We ran PBEsol on a sheet of RuPO3 and found that its mean distance to the nearest neighbour is 1.693 Å, its height between the outermost atoms is 2.921 Å, its lattice constant a is 4.793 Å and its mean distance from the Ru site to its 6 nearest neighbours is 2.196 Å.

When Li3SbNi2O6 [C2/c, #15] (+1.5% biaxial strain in the (100) plane) is calculated with PBE (remark: doubtful), the computed band gap is 0.49 eV.